DFT results

Crystal; Space group; Case; Functional; Remark; Result
(0001)-oriented α-Al2O3 with a hydroxylated surface (15.3 bridging OH sites/nm²); -; "band of the symmetric Hf-O stretch of OH bonded to Hf (mixed with the bend of OH bonded to Hf; antisymmetric Al-O stretch of OH bonded to two Al; one mode per cell) at the reacting site after the step O-H* + O-Hf(OH)3* → (O)2Hf(OH)2* + H2O (earlier: HfCl4 binds at O-H and loses Cl as HCl, then H2O replaces the grafted group's Cl with OH, releasing HCl (three times)), 1.4 nm² cell"; r²SCAN+rVV10; the product may have lower forms; "mean length of the bonds involved in the stretch 1.997 angstrom; Cartesian spring constant between the bonded atoms along the internuclear axis 17.5 eV/Å²"
InGaZnO4; #10; Mg replacing Zn complexed with Li replacing Zn (Mg_Zn–Li_Zn), Ga and Zn ordered in rows, charge 0, spin 1/2, about C1 symmetry, nucleus: O with 1 Ga at 1.91 Å, 1 Li at 2.03 Å and 1 Zn at 2.03 Å, with the most spin; DD-PBE0 on HSE06 geometries; -; "isotropic ¹⁷O hyperfine constant A_iso -49.9 MHz; A_dip(¹⁷O) (A∥ = A_iso + 2A_dip) -127 MHz; eQV_zz/h at the ¹⁷O nucleus -13.8 MHz; ∫(ρ↑ − ρ↓) dV over the atom's Voronoi cell 0.843 electrons"
a-InGaZnO (In:Ga:Zn = 1:3:6); -; "O atom (neighbours Ga at 1.83 Å (which has 4 O), Zn at 1.89 Å (4 O), In at 2.08 Å (3 O); 3.51 Å from the defect) at an O vacancy holding one H (charge 0; as H on metal; the missing O was bonded to 4 Zn; nearest metals Zn at 1.8 Å, Zn at 2.2 Å, Zn at 2.8 Å, Zn at 2.9 Å and In at 3.4 Å)"; r2SCAN meta-GGA; "not checked against measurements; a learned potential made the glass; it may ionize in a larger cell; this form is never the stable one in HSE06"; "A_iso(¹⁷O) -97.0 MHz; ¹⁷O HFC tensor principal value of least magnitude -86.0 MHz; principal value of A(¹⁷O) with the second-largest magnitude -86.0 MHz; principal value of A(¹⁷O) with the largest magnitude -120 MHz"
a-InGaZnO (In:Ga:Zn = 1:4:1); -; Ga atom (bonded to 6 O at 1.92 to 2.26 Å), defect-free, quenched sample 8; HSE06 on r²SCAN geometries; "such values missed their lab check; a learned potential made the glass"; ⁷¹Ga quadrupolar coupling constant C_Q 21.1 MHz
dissociation of adsorbed AlH(CH3)2 into adsorbed Al(CH3)2 and H on CH3-precovered Al/Co-terminated CoAl(110) (6.6 CH3/nm²); -; 0.91 nm² cell; harmonic transition-state theory on r²SCAN+rVV10//rev-vdW-DF2; "the same calculation in rev-vdW-DF2 missed its lab check on clean surfaces' barriers; the layer rearranges into a higher form than its reference, and a lower one may exist; an adsorbed state may be short-lived; the slab's lower magnetic state isn't used"; 300 °C reverse rate constant per site at unit coverages, log10(k/s⁻¹) 11.4
adsorbate-free Ru(0001); -; "band of the Ru-C stretch of CH bonded to two C, Pt and Ru (mixed with the skeletal bend at CH bonded to two C, Pt and Ru; 2 modes per cell) at the reacting site after the step Pt(MeCp)Me3 → C9H15Pt* + H* (Pt(MeCp)Me3 dissociates at a C-H bond of the ring's methyl), 1.0 nm² cell"; r²SCAN+rVV10; the product may have lower forms; "mean length of the bonds involved in the stretch 2.249 angstrom; Cartesian spring constant between the bonded atoms along the internuclear axis 3.1 eV/Å²; fraction of the band's vibrational character from the assigned motion 26 %"
reaction Si(CH3)3(OCH(CH2N(CH3)2)(CH3))* → Si(CH3)2(OCH(CH2N(CH3)2)(CH3))* + CH3* on Ni(111); -; -; harmonic transition-state theory on RPBE//rev-vdW-DF2; the reactant is unbound in this method, so this means little; "log10(k_f/s⁻¹) at 200 °C -11.7; log10(k_f/s⁻¹) at 300 °C -7.6; log10(k_f/s⁻¹) at 400 °C -4.8"
amorphous Ga-Zn oxide (Ga:Zn = 1:5); -; O atom (bonded to 1 Ga and 3 Zn at 1.88 to 2.34 Å), defect-free, quenched sample 4; HSE06 on r²SCAN geometries; "such values missed their lab check; a learned potential made the glass; the sign means little, as η is near 1"; ¹⁷O C_Q 3.43 MHz
α-cristobalite SiO2(101) surface with 4.9 single silanol groups per nm²; -; "surface O atom (bonded to H and Si, and to Hf of the adsorbate; donating an H bond to O; 0.1 Å above the adsorbate-free surface's top heavy atom) beside the adsorbed product of the step O-Hf(NEtMe)3* + O → O-HfO(NEtMe)2* + NEtMe (earlier: Hf(NEtMe)4 binds at O-H and loses NEtMe as HNEtMe), coverage 0.61 per nm²"; PBEsol ΔSCF on r²SCAN+rVV10 geometries; "its lab check passed, but had no case like this; the product may have lower forms"; "O 1s BE (vs. E_vac of the adsorbate-free surface, one-point calibration to experiment) 538.43 eV; E_B(O 1s) − E_B(substrate O 1s) 0.49 eV"
4H-SiC; -; O interstitial complexed with B replacing Si (O_i–B_Si), 4H polytype, charge -1, Cs symmetry, local vibrational mode: the highest of 5, shared by the defect's O and B; r2SCAN meta-GGA; -; "mode kinetic energy fraction on the defect O 0.57; mode KE fraction on one C (1.42 Å from defect O) 0.24; mode kinetic energy fraction on the defect B 0.16; angle between the c axis and the displacement of the defect O atom 68 degrees"
β-Ga2O3; -; Se replacing O (Se_O), on the O site with 3 Ga neighbours at a mean 1.91 Å, net spin 1 μB at charge +3 and 0 μB at charge +2; HISS; "one charge is never the lowest (negative U); the host also self-traps holes; such values missed their lab check"; "vertical emission energy for radiative capture of a hole by the defect in charge state +2 0.10 eV; vertical optical ionization energy, hole to the valence band, initial charge state +3 2.58 eV"
a-InGaZnO (In:Ga:Zn = 3:2:1); -; O atom (neighbours Zn at 1.98 Å (which has 4 O), In at 2.11 Å (6 O), In at 2.12 Å (5 O), Zn at 2.21 Å (5 O)), defect-free, quenched sample 6, 1 eV broadening, energy scale calibrated to ZnO's measured peak; r²SCAN with a full core hole; "such values missed their lab check; a learned potential made the glass"; "rising-edge energy at 0.25 Mb in the O K-edge absorption spectrum 531.28 eV; normalized first moment of the O K-edge XAS spectrum over 528–548 eV 538.54 eV; O K-edge XAS peak position (1st of 4 peaks) 532.6 eV; energy position of oxygen K-edge XANES peak 2 of 4 537.7 eV; energy position of peak 3 of 4 in the O K-edge absorption spectrum 541.8 eV; energy of the 4th of 4 peaks in the oxygen K-edge X-ray absorption spectrum 543.8 eV"
the aqueous equilibrium [In(C2H4NO2)2(H2O)2]⁺ + C2H4NO2⁻ ⇌ [In(C2H4NO2)3] + 2 H2O; -; ligand, in any protonation state: glycinate; PBE0-D3(BJ)/SMD//B3LYP-D4 with no outer waters; "the same calculation in ωB97M-V/SMD missed its lab check; the method's mean absolute error on like measurements is 10.0 log units"; log stability constant (log₁₀ K) at 25 °C 15.5
amorphous In-Zn oxide (In:Zn = 1:2); -; "O atom (bonded to 2 In and 2 Zn; 2.65 Å from the defect) at an O vacancy with two H 4.3 Å away (charge 0; as two H on metals; the missing O was bonded to 4 In; the metals nearest to the vacant site are In at 2.2 Å, In at 2.7 Å, In at 2.7 Å, In at 2.9 Å and Zn at 3.0 Å)"; HSE06 on r²SCAN geometries; "such values missed their lab check; a learned potential made the glass; includes a lasting rearrangement of the glass"; ¹⁷O C_Q 2.90 MHz
wurtzite AlN; P63mc; Si on Al's site next to a vacancy of Al, charge 0, spin 1, about C1 symmetry, nucleus: Al with 4 N at 1.87 to 1.89 Å, 1.89 Å from the atom with the most spin; PBEsol on HSE06 geometries; -; "²⁷Al quadrupolar coupling constant 3.25 MHz; ∫(ρ↑ − ρ↓) dV over the atom's Voronoi cell 0.005 electrons"
InAs (space group F-43m) doped with 5.6×10²⁰ cm⁻³ Mn occupying 3.12% of the In sublattice; -; periodic array of neutral dopants, at the undoped r2SCAN+rVV10 lattice, no spin-orbit coupling; r2SCAN meta-GGA; not checked against measurements; "net magnetic moment per dopant 4.06 μB; local magnetic moment of Mn 4.15 μB; magnetic moment on the ligands of Mn -0.18 μB"
a free-standing (101) film of 8 cation layers cut from polar orthorhombic (Pca21) Hf0.5Zr0.5O2; -; polar axis c, Hf and Zr in alternate planes, with 1 × (F⁻ added on the positive face and H⁺ added on the negative face) per 37 Å² cell; r²SCAN+rVV10; "not checked against measurements; the bare film is only metastable"; ΔE_rxn per pair of charges added to the faces (clean-slab reference, HF consumed, exothermic if negative) -3.878 eV
reaction Rh(acac)(cod)* → Rh(cod)* + acac* on Rh(111) precovered with 5.1 O per nm²; -; 1.57 nm² cell, acac: acetylacetonate, cod: 1,5-cyclooctadiene; harmonic transition-state theory on RPBE//rev-vdW-DF2; "DFT didn't follow the whole path; may be too fast, as any rise to the separated fragments isn't counted"; log10(s_r) at 300 °C, with s_r the reactive sticking coefficient without blocking by the layer -21.3
wet-etch step in which aqueous OH⁻ and N(CH3)4⁺ together break the Si-O bond of the SiO2 model Si(OH)F2-OSi(OH)3; -; 3 further explicit waters, etchant at 1 mol/L, its parts already together, associative path; LC-ωPBE-D3(BJ)/SMD//B3LYP-D4; "this method missed its lab check; the change with temperature is unreliable"; per-bond log10 TST rate (rate in s⁻¹) for 1 M preassociated etchant at T = 80 °C 1.6
zincblende GaAs; -; vacancy on the As sublattice complexed with N replacing As (V_As–N_As), net spin 0 μB at charge +1 and 1 μB at charge 0; r2SCAN meta-GGA; "one charge is never the lowest (negative U); the carrier changes its orbital on the way; from an extrapolated curve; such barriers missed their lab check, and real ones can be far lower"; electron capture barrier E_b (classical, CCD, initial charge state q = +1) 0.00 eV
bare Si(100), with buckled dimers (p(2×2)); -; one impact of a neutral 75 eV Ar atom, incident along the normal, aimed at a point 0.1 Å from the middle of the widest gap between the top atoms, on a line that passes 2.00 Å from Si 1.4 Å below the top and 0.10 Å from Si 2.7 Å below the top, slab at 0 K; r²SCAN molecular dynamics; "not checked against measurements; the slab is thin for this impact; one trajectory, not a mean"; "kinetic energy of the scattered Ar 0.89 eV; ratio of outgoing to incoming kinetic energy for scattered argon 1.2 %; kinetic energy of the Si ejected from the back 48.41 eV; exit angle of the Si ejected from the back (from the normal) 6 degrees; exit angle of the scattered Ar from the surface normal 7 degrees; scattering angle of reflected Ar relative to the incident direction 173 degrees"
adsorbate-free hexagonal-phase La2O3(0001); -; ordered monolayer of the alcohol C8H18O (R-OH → RO* + H*, R = octyl, H* on a surface anion), 2.99 molecules per nm², 2 per cell; rev-vdW-DF2; includes a rearrangement of the surface; "N_gauche in the tails 0 per cell; average number of bonds formed with the substrate 3 per molecule; average O–La bond length (molecule–surface) 2.61 angstrom"
Ir; #225; cleavage along a (111) plane doped with Mn at Ir sites, 3.91 Mn per nm² or 1 per 4 primitive cells of the plane, neutral cell, cut between atomic planes 2.22 Å apart; RPBE on rescaled r²SCAN geometries; not checked against measurements; relaxed cleavage energy (sum over both faces) 4.18 J/m²
indium-doped HfO2 in the polar Pca2_1 phase, In on 6.25% of cation sites with compensating V_O on 1.56% of O sites; -; (001) film at -2% biaxial strain, one quasi-random Hf30In2O63 cell, uniform polarization reversal with oxygen crossing the cation planes, through Pbcm; r²SCAN+rVV10; "this method missed its lab check; real films switch at far lower fields"; "forward-switching intrinsic E_c, from the steepest gradient of the energy–polarization path 22.6 MV/cm; theoretical intrinsic coercivity from the steepest slope of the polarization-reversal path, backward 21.6 MV/cm"
a-Ga-Zn-O (cation ratio Ga:Zn = 5:1); -; "Zn atom (neighbours O at 1.96, 1.98, 2.01 and 2.03 Å; nearest metal Zn at 3.06 Å; 2.44 Å from the defect) at interstitial H (charge 0; as unbonded H; nearest metals Zn at 2.4 Å, Ga at 2.6 Å, Ga at 2.7 Å, Ga at 2.7 Å and Ga at 2.8 Å)"; r2SCAN meta-GGA; "a learned potential made the glass; the isotropic part lacks core polarization; this form is never the stable one in HSE06"; "A_iso(⁶⁷Zn) -11.5 MHz; zinc-67 principal hyperfine parameter A of smallest magnitude -11.0 MHz; intermediate-magnitude principal value of the ⁶⁷Zn hyperfine tensor -11.5 MHz; largest-magnitude principal component of the zinc-67 hyperfine interaction -11.9 MHz"
otherwise H-covered Ge(001)-2×1; -; "reaction GeH2* → Ge* + H2(g) (elimination from an adsorbed fragment; the group's H leaves with one of its own H atoms) bridging neighbouring atoms of two dimers in one row (Ge and Ge), 2.56 nm² cell"; r²SCAN+rVV10; -; "R(H-H) in the transition-state geometry, new bond 1.24 angstrom; TS bond length of the shorter of the two Ge–H bonds that are cleaved 1.63 angstrom; R(Ge-H) in the transition-state geometry, longer of the two bonds broken 1.69 angstrom; minimum possible magnitude of the imaginary frequency at the saddle point 1178 cm-1"
(CH3)3CNH2* → (CH3)3CNH* + H* on Mo(110) already carrying 10.7 × 10¹⁴ CO/cm²; -; 1.12 nm² cell; harmonic transition-state theory on r²SCAN+rVV10//rev-vdW-DF2; "the same calculation in rev-vdW-DF2 missed its lab check on clean surfaces' barriers; may be too fast, as any rise to the separated fragments isn't counted"; "log10(k_f/s⁻¹) at 200 °C 2.4; log10(k_f/s⁻¹) at 300 °C 3.8; log10(k_f/s⁻¹) at 400 °C 4.8; log10(s_r) at 300 °C, with s_r the reactive sticking coefficient without blocking by the layer -8.8"
anatase TiO2; I41/amd; N on O's site, net spin 1 μB at charge +2 and 0 μB at charge +1, in a metastable form at charge +2; DD-r²SCAN; one charge is never the lowest (negative U); "mass-weighted structural difference ΔQ = (Σ m_i ΔR_i²)^½ between charge states +2 and +1 2.84 amu^½ Å; largest atomic displacement between the +2 and +1 charge states 0.25 angstrom"
F diffusion into the Si-terminated PtSi(011) surface; -; axes b < a < c, the most weakly bound atom of an adsorbed layer of 5.1 F atoms/nm² (4 per cell), with the others left on the surface, from its most stable site up to 2.37 Å deep to that 2.37 to 4.73 Å deep; RPBE + harmonic transition-state theory on rescaled rev-vdW-DF2 geometries and vibrations; not checked against measurements; "log₁₀ k (T = 200 °C, k in s⁻¹) -7.2; log₁₀ k (T = 300 °C, k in s⁻¹) -3.8; log₁₀ k (T = 400 °C, k in s⁻¹) -1.3"
clean (10-10)-oriented GaN with a lone scandium atom in the closest of the like top-layer sites not bonded to the reaction site; -; "reaction Ga(CH3)3(g) → Ga(CH3)2* + CH3* (dissociative adsorption; Ga(CH3)2 goes to the N atom and CH3 to the Ga atom) at two bonded surface atoms (bare Ga and bare N), 1.32 nm² cell"; r²SCAN+rVV10; -; "R(Ga-N) in the transition-state geometry, new bond 2.01 angstrom; R(C-Ga) in the transition-state geometry, new bond 2.68 angstrom; TS bond length of the Ga–C bond that is cleaved 2.20 angstrom; minimum possible magnitude of the imaginary frequency at the saddle point 80 cm-1"
amorphous In-Ga-Zn oxide (In:Ga:Zn = 10:1:1); -; O atom (bonded to 3 In and 1 Zn at 1.95 to 2.50 Å), defect-free, quenched sample 6; r2SCAN meta-GGA; "such values missed their lab check; a learned potential made the glass"; "¹⁷O C_Q 4.24 MHz; quadrupole asymmetry parameter η 0.43"
a-InGaZnO (In:Ga:Zn = 1:3:2); -; "O atom (bonded to 3 Ga; 1.80 Å from the defect) at an O vacancy (charge 0; the missing O was bonded to 3 Ga; nearest metals Ga at 1.6 Å, Ga at 2.5 Å, Zn at 2.6 Å, Ga at 2.6 Å and Ga at 3.3 Å)"; LAK on r²SCAN geometries; "such values missed their lab check; a learned potential made the glass"; ¹⁷O C_Q 5.19 MHz